Simulation summary

HSi3, neutral v(H) defect in a sheet, 32 atoms/cell by HSE06@PBE -> electron affinity (EA) 3.98 eV
Fe3Ni3O8 (iron nickel oxide) (R-3m) by PBEsol (remark: doubtful) -> lattice parameter a 5.569 Å, lattice constant c 14.38 Å, calculated density 6.083 g cm⁻³, mean nearest-neighbor separation 1.898 Å, mean bond length at the Fe site for 6-fold coordination 1.909 Å
C2N3Nb5 (Cm), Ti(Nb) defect (site 3 of 5), 1 of 15 replaced by PBE -> lattice parameter a 7.723 Å, length of lattice vector b 2.996 Å, lattice constant c 10.03 Å, mean dopant–neighbour distance over the 6 closest atoms 2.240 Å, relative change in mean atomic volume -0.523 %
diamond-cubic Ge (Fd-3m), (111) surface, 9.9 Å film, hydrogen-capped by LDA -> ionization potential (IP) 4.03 eV
FeCo3 (Pm-3m) by r2SCAN -> average DOS within approximately ±0.2 eV of the Fermi level 0.588 states/eV per atom, mean magnitude of the group velocity on the Fermi surface 4.747 10⁵ m/s, spin polarization near the Fermi level -57.93 %, largest local magnetic moment (spin contribution) 2.869 Bohr magnetons
ordered Sn0.5Ge0.5O2(001) slab (I41/a), 5.5 Å slab by HSE06@PBE -> electron affinity (EA) 6.35 eV
TiCu intermetallic, thin film exposing the (001) face, around 12 Å in thickness by r2SCAN -> workfunction 4.18 eV
AsClTi (P3m1), Sc(Ti) defect, biaxial ε∥ = -1% on (0001), doping level 1/9 by MACE-MPA-0 (machine-learned potential) (remark: doubtful: it includes the strain energy of another functional's geometry) -> substitution energy E_sub -0.89 eV
AlInN4ScY (Cm) by PBEsol -> formation enthalpy -1.12 eV atom⁻¹
KNa2Cl3 (potassium sodium chloride) (Immm), (010) surface, 14.8 Å slab by r2SCAN+D3(BJ) -> ionization potential (IP) 6.71 eV
ordered Ta0.5Nb0.5C(110) slab (P4/mmm), 4.5 Å slab by LDA -> average DOS within approximately ±0.2 eV of the Fermi level 0.405 states/eV per atom
GaLuIn2O6 (gallium lutetium indium oxide) (R3) by MACE-MPA-0+D3(BJ) (machine-learned potential) -> Hill-averaged shear modulus GH 70.07 GPa, Young's modulus (Voigt–Reuss–Hill average) 184.8 GPa, second-order elastic constant C11 289.6 GPa, second-order elastic constant C12 146.5 GPa, second-order elastic constant C13 111.9 GPa, second-order elastic constant C33 229.0 GPa
CIY, 2D slab by PBEsol -> average DOS within approximately ±0.4 eV of the Fermi level 0.245 states/eV per atom
HfPt2S3Se2Te (Cm) by r2SCAN+D3(BJ) (remark: doubtful) -> average DOS within approximately ±0.4 eV of the Fermi level 0.149 states/eV per atom
Ga2PAs (Pmc21), (110) surface, 10.3 Å film by PBE -> mean nearest-neighbor separation 2.376 Å, separation of the film's two opposite outermost atomic planes 8.662 Å, shortest interatomic contact 2.279 Å
CaGa2Sb2 (R-3m), neutral Ga vacancy, 35-atom cell, from the pure elements by revPBE -> defect formation energy 1.51 eV
wurtzite SZn(11-20) slab (P63mc), 5.8 Å slab by PET-MAD-S 1.6 (machine-learned potential) -> surface energy σ 0.54 J/m2
InAlN2 (R3m) by HSE06@PBE -> calculated E_gap 1.90 eV [experiment: Al0.5In0.5N (alloy, wurtzite, P63mc): optical gap 2.56 eV (film, sputtered on sapphire, degenerate n-type 10^20-10^21 cm-3, Burstein-Moss shifted)]
Hf3TiCN3 (P4mm), Nb substituting for Hf (next to 4 C and 2 N), 8.33% Nb by PBE -> lattice parameter a 3.186 Å, lattice constant c 8.985 Å, mean dopant–neighbour distance over the 6 closest atoms 2.255 Å, relative change in mean atomic volume -0.596 %
GeSeSn2Te2 (P3m1), neutral Sn(Se) defect, relative to the pure elements, supercell of 24 atoms by r2SCAN (remark: doubtful) -> defect formation energy 1.65 eV
NiAgCu2 (I-4m2), (100) surface, 7.4 Å film by r2SCAN -> workfunction 4.57 eV
SrMgO2 (Pnma), (001) surface, 5.7 Å film by r2SCAN -> electron affinity (EA) 2.03 eV
rock-salt AsLa, neutral O(i) defect, 32 atoms/cell by PBEsol -> average DOS within approximately ±0.4 eV of the Fermi level 0.140 states/eV per atom
B2NP(11-20) slab (R3m), 8.6 Å slab by LDA (remark: doubtful: the gap is so narrow that the bands may be crossed or inverted) -> calculated E_gap 0.08 eV